formula & space group & system & theory & computed band gap [eV] \\
\hline
Hf2CN & C2/m & P-3m1 order & DFT (PBE) & 0.00 \\